First-principles data

We ran GGA-PBE on W3NbS4Te4 in P3m1 and found that its theoretical bandgap energy is 0.00 eV. When triclinic Nb$_{3}$TaP$_{4}$ in P1, triclinic (Cm ordering) is calculated with PET-OMAD-S+D3(BJ) (machine-learned potential), the ΔE vs. C2 order is -0.118 meV atom⁻¹. We ran PBE0@PBE on GaYN2 in Cm and found that its theoretical minimum direct band gap is 3.633 eV. When monoclinic Sn$_{2}$Te$_{2}$SeS in Pm, monoclinic is calculated with r2SCAN meta-GGA, the volume is 30.0 Å³/atom.